GGA-PBEsol gives randomly distributed substitutional Mo on Cu sites in copper (Fm-3m, #225) (2.9 defects per 100 lattice sites, initialized ferromagnetically) (remark: relaxed without spin) an approximate relative contribution of copper to the PDOS at EF of 82 % and an approximate relative contribution of molybdenum to the PDOS at EF of 18 %.